Computed values

At the r²SCAN+rVV10 level, a niobium dopant on an antimony site (Nb_Sb) in orthorhombic antimony(III) sulfide (on the 4c site with 5 S neighbours at a mean 2.70 Å) shows a distance between Nb and its nearest neighbor S in the +2 charge state of 2.37 Å, an off-center displacement of Nb (charge state +2) of 0.16 Å, a distance between Nb and its nearest neighbor S in the +1 charge state of 2.45 Å, an off-center displacement of Nb (charge state +1) of 0.16 Å, a distance between Nb and its nearest neighbor S in the 0 charge state of 2.50 Å and an off-center displacement of Nb (charge state 0) of 0.24 Å.